Computed values

Crystal  Symmetry  Case  Method  Remark  Result
AlIr2TiY(100) surface  I-4m2, no. 119  8.0-Å-thick slab  PBEsol  -  density of states within about 0.2 eV of the Fermi level 0.841 states/eV per atom
angelellite (As2Fe4O11)  P-1, no. 2  substitutional Sn on the Fe site (site 2 of 2), 1 out of 8  r2SCAN+rVV10  not the ground state  net spin moment of the cell 34 μB; largest spin moment on one atom 3.982 μB
LaCe3Ni4Bi4  P-43m  -  PET-OMat-S (machine-learned potential)  -  transverse speed of sound in a polycrystal 1.970 km/s; elastic Debye temperature 225.7 K
As2TiW  Pmc21, no. 26  -  LAK  -  density of states within about 0.4 eV of the Fermi level 0.390 states/eV per atom
C6Nb5Ti(010) surface  C2/m, no. 12  4.7-Å-thick slab  PBEsol  -  density of states within about 0.2 eV of the Fermi level 0.678 states/eV per atom
NiZn4Zr5  P4/mmm, no. 123  -  r2SCAN+rVV10  -  formation energy -0.3 eV/atom
Ni3B  I-4  (110) surface, 11.8 Å film  r2SCAN  -  work function 5.0 eV
Ag2HgS3SeSi(010) surface  Cm, no. 8  3.9-Å-thick slab  HSE06  -  surface energy 0.4 J/m2
La2AgSi3  P-6m2  neutral La vacancy, 24-atom cell, from the pure elements  r2SCAN  -  formation energy 4.7 eV
Cu4Pd5(110) surface  I4/mmm, no. 139  11.4-Å-thick slab  r2SCAN  -  surface energy 1.7 J/m2
Ag2HgSnS3Te  Cm  neutral Sn vacancy, 32-atom cell  HSE06  -  calculated widest gap near the Fermi level 1.044 eV; calculated gap between filled and empty levels 1.044 eV
Co2Fe3Ni(11-20) surface  P3m1, no. 156  6.1-Å-thick slab  HSE06  not the ground state  magnetic moment 2.3 μB/atom